Q: What does r2SCAN+rVV10 give for a cubic Ni2HfGa(1 1 0) slab in Fm-3m (non-spin-polarized)?
A: The surface energy is 2.07 J/m2.

Task: estimate the the study of doping limits (r2SCAN, against HSE06's band edges) result for cubic Ti6Al2O in Fm-3m.
Answer: n-type doping limit below the conduction band minimum -0.67 eV and p-type dopability limit above the valence band edge -0.16 eV

Q: What does r2SCAN+rVV10 give for a neutral indium vacancy defect in rhombohedral YInSe2 in R-3m (at the In-rich extreme)?
A: The E_f is -0.05 eV.

Task: estimate the HSE06, as a correction to r2SCAN+rVV10 result for the (010) surface of NaTbZnSe3 in Cmcm (remark: 4f levels left out).
Answer: ionization energy (HSE06) 4.97 eV and electron affinity χ of the lowest-energy surface calculated with HSE06 2.07 eV

Q: What does r2SCAN+rVV10 give for monoclinic ordered SnTe0.25Se0.75 in Pm?
A: The mean atomic volume is 28.7 Å^3/atom.

Task: estimate the r2SCAN+rVV10 result for monoclinic Nb9O21(AsO4) in C2.
Answer: ΔEf -2.77 eV/atom

Task: estimate the DFT (r2SCAN) result for tetragonal CaAg6Ga2 in P4/mmm.
Answer: ΔEf -0.17 eV/atom

Task: estimate the HSE06, as a correction to r2SCAN+rVV10 result for a rhombohedral HgC2S2O6F6(0001) slab in R-3.
Answer: ionization energy (HSE06) 8.56 eV and electron affinity χ of the lowest-energy surface calculated with HSE06 3.29 eV